Calculated properties

Formula	Symmetry	Functional	Remark	Result
CdGa4P4Te	R3m	r²SCAN+D3(BJ)-ATM	-	harmonic mean of the directional hole effective masses 0.333 m₀
AgCuCdGeSe2S2	C2	AM05+U	-	harmonic mean of the directional hole effective masses 0.190 m₀
Zn2Cd3S3Te2	C2	GGA-PBEsol	-	harmonic mean of the directional hole effective masses 0.238 m₀; Voigt–Reuss–Hill shear modulus 20.38 GPa; Hill-averaged Young's modulus 54.57 GPa; ω_max(Γ) of the simulation cell 291.8 cm-1; Zn5S3Te2–Cd5S3Te2 mixing energy (C2 endmembers as reference) 7.411 meV per atom; Poisson's ratio νH in the Hill approximation 0.339
Rb2ZrClI2Br3	Fmm2	r²SCAN	-	harmonic mean of the directional hole effective masses 0.944 m₀; ω_max(Γ) of the simulation cell 306.3 cm-1
BaPH	R3m	r²SCAN-L	-	harmonic mean of the directional hole effective masses 0.407 m₀
MgIn2SeS3	P1	HLE17	doubtful	harmonic mean of the directional hole effective masses 0.784 m₀
LuYTl2Te3S	Pm	LMBJ	-	harmonic mean of the directional hole effective masses 0.295 m₀
Li2CaGeSe2S2	Fmm2	r²SCAN	-	harmonic mean of the directional hole effective masses 0.688 m₀
PdPtSn2S8	P-1	DFT-LDA	doubtful: the gap is so narrow that the bands may be inverted	harmonic mean of the directional hole effective masses 0.354 m₀
AgBa2TlI6	R3	PBEsol+D3	-	harmonic mean of the directional hole effective masses 0.937 m₀
wurtz-stannite Ag2ZnSiS4	-	r²SCAN	-	harmonic mean of the directional hole effective masses 1.034 m₀
In3Al2P2Sb3	R3m	HSE	doubtful: the gap is so narrow that the bands may be inverted	harmonic mean of the directional hole effective masses 0.136 m₀